DFT results

Si dangling bond (Ge, O, Si back bonds) near the interface in HfO2/SiO2/Si0.75Ge0.25(001) strained to match Si, 0.6 Å into the Si0.75Ge0.25 from interface 1, the upper (001) face of Si0.75Ge0.25 against SiO2, total charge -1, reaction: Si-H + H in a bond of the channel → bare Si + H2 by hybrid DFT (HSE06) (remark: one path at one site in one model; the bonds that change differ from those named; only one step of a longer route, starting from an intermediate; this method missed its lab check) -> energy of the initial state relative to the neutral dangling bond alone, H2 in the gas and an electron at the conduction edge of Si0.75Ge0.25 -0.44 eV, energy of the transition state relative to the neutral dangling bond alone, H2 in the gas and an electron at the conduction edge of Si0.75Ge0.25 0.79 eV